Simulation summary

Compound	System	Functional	Remark	Result
amorphous InGaZnO4 (cooled at 270 K/ps)	metal with a share of the trapped electrons at an O vacancy holding one H (charge -1; with two electrons trapped on metals)	LAK ΔSCF on r2SCAN geometries	not checked against measurements; a learned potential made the glass; without the cell's charged background, about 0.2 eV higher per unit of positive charge; most sites may ionize in a larger cell; most sites include a lasting rearrangement of the glass; most sites are probably less stable than at charge +1	average Zn 2p chemical shift at 9 zinc sites from the mean zinc binding energy in the defect-free film 0.02 eV; lowest Zn 2p binding energy shift among 9 Zn sites with respect to the Zn average in the defect-free film -0.38 eV; maximum ΔE_B(Zn 2p) over 9 Zn-occupied sites, referenced to the mean for Zn in the defect-free film 0.51 eV
a-In-Zn-O (cation ratio In:Zn = 1:3)	Zn atom (neighbours O at 1.79, 1.92 and 1.98 Å; nearest metal Zn at 2.58 Å; 2.53 Å from the defect) at an O vacancy (charge +2; the missing O was bonded to 4 Zn; nearest metals Zn at 2.4 Å, Zn at 2.5 Å, Zn at 2.5 Å, Zn at 2.6 Å and Zn at 2.8 Å)	HSE06 ΔSCF on r2SCAN geometries	not checked against measurements; a learned potential made the glass; without the cell's charged background, about 0.2 eV higher per unit of positive charge	Zn 2p core-level shift (CLS) from the mean Zn binding energy in the pristine film 0.57 eV